First-principles data

[HSE06 ΔSCF on r2SCAN geometries] low-density amorphous structure of InGaZnO4 at 5.53 grams per cubic centimetre, In atom (neighbours O at 2.09, 2.12, 2.12, 2.21 and 2.51 Å; nearest metal Ga at 3.13 Å; 2.74 Å from the defect) at interstitial H (charge +1; as a hydroxyl; nearest metals Zn at 2.5 Å, In at 2.6 Å, In at 2.6 Å, In at 2.7 Å and Ga at 2.9 Å) (remark: not checked against measurements; a learned potential made the glass; without the cell's charged background, about 0.2 eV higher per unit of positive charge): In 3d core-level shift (CLS) from the mean In binding energy in the pristine film = 0.77 eV